Simulation summary

Crystal & System & Theory & Result \\
\hline
CH2C(CH2)CO adsorbed on Ru(10-11) & - & rev-vdW-DF2 & total net Bader charge summed over the adsorbate atoms -1.06 e; change in work function due to adsorption of one adsorbate per 0.93 nm² -0.39 eV; highest-frequency harmonic mode of the adsorbate 3053 1/cm \\
adsorbed BH3 on Mo(110) with preadsorbed B at 23.2 atoms/nm² & 1.12 nm² cell & rev-vdW-DF2 & total net Bader charge summed over the adsorbate atoms -0.23 e; adsorption-induced work function change -0.02 eV; highest-frequency harmonic mode of the adsorbate 2569 1/cm \\